transition-state theory on r²SCAN+rVV10 (no better than guessing on published processes) run on bare Cu(111) versus methylated amorphous SiO2 (SiOCH model) with 2.8 Si-CH3 per nm² and 1.4 OH per nm², initial uptake of bis(ethylcyclopentadienyl)ruthenium after the inhibitor acetylacetone (enol) (100 Pa; a full layer wherever it stays), gas-phase precursor at a pressure of 10 Pa (remark: this method missed its lab check on sticking probabilities; first steps on ideal surfaces, not a film's selectivity; one patch of a glass that a learned potential made; the slab may have a lower form; this approach missed its lab check on selectivity; uptake on Cu(111) may be too high; uptake on SiOCH may be too high) finished: log10 of the ratio of the uptake rate on Cu(111) to that on SiOCH at 250 °C = 5.7, log10 of the ratio of the uptake rate on Cu(111) to that on SiOCH at 350 °C = 4.1